We ran HSE06 on C<sub>i</sub> in sphalerite ZnTe and found that its r<sub>min</sub>(C–Zn), charge state q = +1 is 1.91 Å, its r<sub>min</sub>(C–Zn), charge state q = 0 is 1.96 Å, its r<sub>min</sub>(C–Zn), charge state q = -1 is 1.91 Å and its r<sub>min</sub>(C–Zn), charge state q = -2 is 1.95 Å.